First-principles data

formula	case	functional	remark	log10 of the rate constant in s⁻¹ for reaction from the adsorbed state at 25 °C	log10 of the rate constant in s⁻¹ for reaction from the adsorbed state at 250 °C	log10 of the rate constant in s⁻¹ for reaction from the adsorbed state at 600 °C
Si(110), with one H on each top Si atom	etch step (*Si)(*SiH)2Si(OH) + H2O(g) + H2O(g) → (*SiH)2Si(OH)2 + *SiH + H2O(g) (H2O breaking the Si-Si back bond, with a second H2O as the proton's relay), 1.25 nm² cell	transition-state theory on HSE06-D3(BJ)//r2SCAN+rVV10 with a ωB97M-V cluster correction	r2SCAN+rVV10 missed its lab check on barriers; a higher saddle may lie on the way	-17.0	-5.1	1.1